DFT results

When the reaction O-SiHMe(OEt)* + H2O → O-SiHMe(OH)* + EtOH (co-reactant's ligand exchange; following O-H* + SiHMe(OEt)2 → O-SiHMe(OEt)* + EtOH; the grafted Si is bonded to one O of the surface) on amorphous SiO2 with 4.1 OH per nm² (1.45 nm² cell) is calculated with r2SCAN+rVV10 (remark: one patch of a glass that a learned potential made), the Si-O bond length of the newly formed bond in the product is 1.65 angstrom and the H-O bond length of the newly formed bond in the product is 0.98 angstrom. When an N atom (bonded to 5 Ti at 2.05 to 2.14 Å; in the electrode's outer plane) in a stack of amorphous HfO$_2$ sandwiched between TiN(001) electrodes is calculated with r2SCAN ΔSCF (remark: atoms' shifts narrowly missed their lab check; one small model of the interface; the stack has a lower, rebuilt form), the E$_B$(N 1s) relative to E$_F$, calibrated to one measured peak is 396.66 eV and the N 1s core-level shift (CLS) with respect to the mean line inside the electrode is -0.46 eV. We ran DD-RSH-CAM on a W dopant on an Al site (WAl) in wurtzite AlN (remark: spin-orbit coupling matters here, and is left out; less sure for a partly filled d or f shell; a charge may not be stable) and found that its charge-state transition level (0/-1) referenced to the VBM is 5.38 eV, its charge-state transition level (0/-1) under the CBM is 1.02 eV, its charge-state transition level (-1/-2) referenced to the VBM is 5.54 eV and its charge-state transition level (-1/-2) under the CBM is 0.85 eV. We ran RPBE//r2SCAN+rVV10 on the reaction Mg(C5H5)2(g) + H* → MgC5H5* + C5H6(g) (exchange with a surface group; the molecule's C atom bonds to the surface group's H atom, and the rest of the molecule stays on the surface) at a surface Ga atom on H-covered Al0.25Ga0.75N(0001) (H on three top atoms in four, 1.04 nm² cell) (remark: not checked against measurements; one random arrangement of the alloy; other bonds change too) and found that its ΔE$_{rxn}$ from the separated reactants to the separated products is 1.26 eV, its energy of reaction from isolated reactants to adsorbed products, before any product desorbs is 1.21 eV and its desorption energy of the gaseous product is 0.05 eV. We ran RPBE//rev-vdW-DF2 on the reaction Ru(acac)2(CO)2* → Ru(acac)2(CO)* + CO* on Ru(0001) precovered with 5.0 H per nm² (1.59 nm² cell, acac: acetylacetonate) (remark: the search may have missed a lower arrangement of the layer; the reactant is unbound in this method, so this means little) and found that its forward activation barrier from the adsorbed reactant is 0.11 eV. When an O atom (bonded to 1 In and 3 Zn; 3.70 Å from the defect) at an O vacancy (charge 0; the missing O was bonded to 2 Ga and 1 Zn; nearest metals Ga at 2.1 Å, Ga at 2.4 Å, Zn at 2.6 Å, In at 3.6 Å and In at 3.6 Å) in low-density amorphous structure of InGaZnO$_4$ at 4.75 grams per cubic centimetre is calculated with DFT (r2SCAN) (remark: not checked against measurements; a learned potential made the glass; with the core hole its sign may differ), the O 1s binding energy shift in the initial-state approximation, relative to the O mean in the pristine film is 0.18 eV and the O 1s binding energy shift without final-state effects, relative to the same atom in the absence of the defect is 0.00 eV. When wurtzite ZnO with Ga on 4.17% of the cation sites and compensating vacancies on 2.08% of the cation sites (stress-free, one quasi-random Zn45Ga2O48 cell) is calculated with r2SCAN+rVV10 (remark: not checked against measurements), the √(C$_{33}$^D/ρ) is 6.31 km/s. We ran PBE0-D3(BJ)//ωB97X-D3(BJ) on dissociative electron ionisation of an isolated Si(CF$_3$)Cl$_3$ molecule into SiCl$_3$⁺, neutral CF$_3$ and 2 outgoing electrons (remark: not checked against measurements) and found that its E$_{th}$ (thermochemical, 0 K) is 11.32 eV. We ran r2SCAN + a Boltzmann-Landauer line model on a polycrystalline C54 TiSi2 interconnect line with no liner (aspect ratio of 2, T = 295 K, totally diffuse walls, grain length matching line width) (remark: not checked against measurements; some of the line model's inputs missed their lab checks) and found that its total electrical resistivity, 8 nm wide trench is 48.2 μΩ cm, its total electrical resistivity, 10 nm wide trench is 40.7 μΩ cm, its total electrical resistivity, 15 nm wide trench is 30.7 μΩ cm, its total electrical resistivity, 20 nm wide trench is 25.7 μΩ cm and its total electrical resistivity, 50 nm wide trench is 16.8 μΩ cm. When the (111) coherent twin boundary in cubic AlAs (space group F-43m) (rotational twin, ε$_{zz}$ = +3% (z normal to the twin plane), with the work term at that fixed stress included, one twin every 34 Å) is calculated with TASK on r2SCAN geometries (remark: not checked against measurements; a shift away from the gap comes only from the repetition), the calculated BGN is -0.050 eV, the ΔE$_{VBM}$ (E$_{VBM}$ minus that of the perfect crystal) is 0.009 eV and the CBM shift relative to the perfect crystal is 0.059 eV. We ran r2SCAN on r2SCAN+rVV10 geometries on an N atom (bonded to 2 H and C, and to Rh of the surface) of intact adsorbed MeNH2 on adsorbate-free Rh(111) (adsorption density 1.01 nm⁻²) and found that its N Bader charge (ground state) is -1.13 e, its Bader atomic charge q(N) in the core-hole final state, hole charge counted is -1.26 e and its Bader electrons gained by the adsorbate upon core-hole creation (overestimates the charge transfer) is 0.48. We ran DFT (PBEsol) on wurtzite Al0.67Sc0.33N with C on 2.08% of the anion sites and O on 2.08% of the anion sites (stress-free, one quasi-random Al32Sc16CN46O cell) (remark: the same calculation in r2SCAN+rVV10 missed its lab check) and found that its thickness coupling coefficient kt² is 23.5 %. We ran rev-vdW-DF2 on the band of the Ge-Si stretch of SiH bonded to two Cl and Ge (mixed with the skeletal bend at SiH bonded to two Cl and Ge; one mode per cell) at the reacting site after the step SiH2Cl2(g) → SiHCl2* + H* (at two bonded surface atoms (bare Ge and bare Ge)) on otherwise H-terminated Si(110) (simulation cell of 1.3 nm²) (remark: the product may have lower forms) and found that its harmonic frequency is 316 cm-1. When the gas-phase reaction SiF(OMe)3 → Si(OMe)3 + F is calculated with PBE0-D3(BJ), the R(Si-F_LG) in the reactant, LG = leaving group is 1.598 angstrom, the total bond order to the leaving ligand (Wiberg-Mayer analysis) is 0.64, the inverse compliance constant of the breaking bond is 505 N/m, the q$_{Bader}$(leaving ligand) in the reactant is -0.86 e and the non-ZPE-corrected dissociation energy to fragments in their unrelaxed geometries is 671 kJ mol⁻¹. When Mo(C2H4)Cp2Cl adsorbed on Mo(110) is calculated with rev-vdW-DF2 (remark: some starts fell apart, so it may be short-lived), the net Bader charge of the adsorbate is -3.24 e, the work function shift on adsorption at 1 adsorbate per 1.75 nm² is -0.98 eV and the highest harmonic wavenumber of the adsorbate is 3086 cm-1. When the C40 VSi2(0001) / 4 atomic planes of hcp Ru(0001) / C40 VSi2(0001) junction (from bottom to top, 1:3:1 cell coincidence, strain no more than 2.2%, close-packed rows aligned) is calculated with r2SCAN + Landauer transport (remark: this method missed its lab check on sharp joins of pure metals; an idealized interface), the resistance-area product is 4.65 fΩ m², the average electron reflection coefficient is 63.9 % and the ballistic Landauer conductance per unit area is 0.1375 ×10¹⁵ S/m². When the gas-phase dissociative electron attachment e⁻ + InMe2(OH) → InMe(OH)⁻ + CH3 is calculated with B2GP-PLYP-D3(BJ)//ωB97X-D3(BJ) (remark: not checked against measurements), the E$_{th}$ (thermochemical, 0 K) is 0.92 eV. We ran r2SCAN on r2SCAN+rVV10 geometries on a C atom (in C4H11NSi; bonded to 2 H, N and C; one of 2 alike) of reacted SiH3(NEt2) (split into C4H11NSi (on Al and Ru) and 2 × H (on Ru)) on bare RuAl(110) surface (adsorption density 1.00 nm⁻²) (remark: other products may be lower) and found that its C Bader charge (ground state) is 0.32 e, its Bader atomic charge q(C) in the core-hole final state, hole charge counted is -0.76 e and its Bader electrons gained by the adsorbate upon core-hole creation (overestimates the charge transfer) is 0.57. When the reaction Hf(NMe2)4 → Hf(NMe2)3* + NMe2* (opening one of the surface's Si-N bonds; Hf(NMe2)4 = tetrakis(dimethylamido)hafnium) on amorphous Si$_3$N$_4$ with 4.3 × 10¹⁴ F/cm² and 4.3 × 10¹⁴ NH/cm² (1.16 nm² periodic slab, gas held at 10 Pa) is calculated with transition-state theory on HSE06-D3(BJ)//r2SCAN+rVV10 (remark: r2SCAN+rVV10 missed its lab check on sticking probabilities; crowded by its periodic images; its edge-sharing tetrahedra may be unusually reactive; one patch of a glass that a learned potential made; the product can fall back, so it assumes a further step that takes 1 s; the saddle may be that of another motion; the slab has a lower form), the log10 of the net rate per site in s⁻¹ at 150 °C, ignoring competing reactions is -0.3, the log10 of the net rate per site in s⁻¹ at 250 °C, ignoring competing reactions is -3.5, the log10 of the net rate per site in s⁻¹ at 350 °C, ignoring competing reactions is -5.7 and the log10 of the net rate per site in s⁻¹ at 450 °C, ignoring competing reactions is -7.2. We ran rev-vdW-DF2 on the reaction Ir(CH3C(O)CHC(CH2)O)(CO)2* → Ir(CO)2* + CH3C(O)CHC(CH2)O* on Si-terminated IrSi(011) (axes b < a < c) (remark: this method puts whole depositions too far uphill; a bond is so stretched that an adsorbate may be little more than its pieces) and found that its ΔE of reaction with adsorbates at infinite separation is -1.35 eV. When the Ir(211) surface with adsorbed Ir(acac)3 (acac: acetylacetonate) is calculated with optB88-vdW//rev-vdW-DF2 (remark: the same calculation in rev-vdW-DF2 missed its lab check), the adsorbate binding energy (negative = attractive) is -3.32 eV and the formation energy (reference phases: Ir(s), CH$_4$(g), H$_2$O(g), H$_2$(g)) is 13.35 eV. We ran RPBE-D3//r2SCAN+rVV10 on NF3 adsorbed on fluorinated rutile TiO2(110), with 5.2 terminal F and 5.2 bridging F per nm² (coverage 0.87 per nm², intact) (remark: not checked against measurements; depends on the slab's thickness; the surface is metastable, as it has a lower form) and found that its electronic adsorption energy ΔE$_{ads}$, exothermic negative is -0.11 eV. When gaseous CHI (name: iodomethylene) is calculated with ωB97X-D3(BJ) (remark: a ground state's spin is unsure), the stockholder (Hirshfeld) charge on C is -0.13 e, the stockholder (Hirshfeld) charge on H is 0.05 e and the stockholder (Hirshfeld) charge on I is 0.08 e. When interstitial H in amorphous In-Ga oxide (In:Ga = 3:1) (charge -1, with H bonded to In at 1.95 Å, In at 2.07 Å, In at 2.08 Å, In at 2.43 Å, and 2.38 Å from the nearest O) is calculated with DFT (r2SCAN) (remark: a learned potential made the glass; this method's wavenumbers just missed their lab check), the wavenumber of the stiffest harmonic H mode is 1326 cm-1 and the q$_{Bader}$(H) is -0.50 e.